DFT results

CoRu<sub>3</sub> in #221 / DFT (r2SCAN) (remark: doubtful: it includes the strain energy of another functional's geometry) / ΔE<sub>mix</sub> vs. Fm-3m Co and Fm-3m Ru 141.9 meV/atom
CdSn<sub>5</sub>O<sub>6</sub> in #25, neutral O vacancy (site 4 of 4), 24-atom cell, from the pure elements / r2SCAN+D3(BJ) / energy of formation 3.58 eV